Computed values

We ran r²SCAN+rVV10 on a (001)-oriented surface of monoclinic Th₃GaIn₂CsTe₃ in C2/m and found that its work function Φ is 1.09 eV. We ran DFT-r2SCAN on a (112)-oriented surface of tetragonal Al₃CoTi₂ in P4̄m2 and found that its work function Φ is 4.27 eV. We ran DFT-r2SCAN on a (101̄0)-oriented surface of hexagonal WNbC₂ in P6₃/mmc and found that its work function Φ is 4.14 eV. When a (113)-oriented surface of tetragonal Zn₅Cu₂Ir in P4/mmm is calculated with DFT-r2SCAN, the work function Φ is 4.55 eV. We ran DFT-r2SCAN on a (011̄8)-oriented surface of rhombohedral Ti₃ScC₄ in R3̄m and found that its work function Φ is 4.74 eV. We ran DFT-r2SCAN on the (110) surface of Li2Pt3Cu2 in Ibam and found that its work function Φ is 4.02 eV. We ran DFT-r2SCAN on a (001)-oriented surface of tetragonal BiZnTi₂ in P4/mmm and found that its work function Φ is 4.48 eV. We ran DFT-r2SCAN on the (110) surface of Rh4Ga2Al3 in I4/mmm and found that its work function Φ is 4.81 eV. We ran DFT-r2SCAN on the (110) surface of Co2GaAl in Fm-3m and found that its work function Φ is 4.95 eV. When a (011̄8)-oriented surface of rhombohedral Th₄Si₃Bi in R3̄m is calculated with r²SCAN+rVV10, the work function Φ is 3.78 eV. We ran r²SCAN+rVV10 on a (100)-oriented surface of orthorhombic NiZrGe in Pnma (no spin) and found that its work function Φ is 3.79 eV. We ran DFT-r2SCAN on a (145̄0)-oriented surface of rhombohedral Ru₆WTi₇ in R3̄ and found that its work function Φ is 4.50 eV. We ran DFT-r2SCAN on the (010) surface of Ni31B30 in C2/m (no spin) and found that its work function Φ is 4.43 eV. When a (011̄2)-oriented surface of trigonal CoMnAs₂ in P3̄m1 is calculated with DFT-r2SCAN, the work function Φ is 4.75 eV. When a (0001)-oriented surface of trigonal Hg₂Mg₄O₃ in P3̄m1 is calculated with DFT-r2SCAN, the work function Φ is 4.51 eV. We ran DFT-r2SCAN on the (001) surface of LiFe2Ir4Ga in P4/mmm and found that its work function Φ is 3.90 eV. We ran r²SCAN+rVV10 on the (100) surface of Ru2TaIn in Fm-3m and found that its work function Φ is 3.71 eV. When a (113)-oriented surface of tetragonal AlPt₅Ti in P4/mmm is calculated with DFT-r2SCAN, the work function Φ is 5.04 eV. When a (102)-oriented surface of monoclinic Cu₂ZrScAs₃ in P2₁/m is calculated with DFT-r2SCAN, the work function Φ is 4.48 eV. We ran DFT-PBEsol on the (30-31) surface of YNi2Zn3 in P6/mmm (no spin) and found that its work function Φ is 3.90 eV. When a (110)-oriented surface of orthorhombic AgCO₃ in Cmcm is calculated with DFT-r2SCAN, the work function Φ is 6.59 eV. We ran DFT-r2SCAN on a (111)-oriented surface of tetragonal Zn₂AuNi₁₂V in I4/mmm and found that its work function Φ is 4.91 eV. We ran DFT-PBEsol on a (101̄2)-oriented surface of hexagonal InSc₂N in P6₃/mmc and found that its work function Φ is 3.23 eV. When a (112̄2)-oriented surface of trigonal Al₁₉Ir₈Li₉ in P3̄1m is calculated with DFT-r2SCAN, the work function Φ is 3.90 eV.